According to r2SCAN on HSE06 geometries, Y on Al's site next to a vacancy of Al in wurtzite AlN (space group P63mc) (charge -2, spin 1/2, about Cs symmetry, nucleus: Al with 4 N at 1.86 to 1.92 Å, 1.86 Å from the atom with the most spin, mean of 2 alike) (remark: the isotropic part lacks core polarization) has a ²⁷Al isotropic hyperfine coupling constant of -28.4 MHz and an axial part b of the aluminum-27 hyperfine interaction (A∥ = A_iso + 2b) of 0.65 MHz.